compound, space group, functional, refractive index at 589 nm (perpendicular to the ab plane), refractive index at 589 nm (along a), refractive index at 589 nm (along b)
K₂Sc₂HfS₆, C2/m, r2SCAN shifted to the HSE06 gap, 2.25, 2.53, 2.53